Computed values

Compound; Symmetry; System; Theory; Electronic density of states near the Fermi level (within about 0.4 eV) [states/eV per atom]; Spin polarization near EF [%]; Maximum spin magnetic moment on a single atom [Bohr magnetons]; Strain energy per atom [meV/atom]; Applied uniaxial stress (σ > 0 for tension) [GPa]
FeH2MnO4; Pmc2_1, #26; -1% uniaxial deformation along [010]; DFT-r2SCAN; 0.227; -100; 3.991; 0.480; -1.433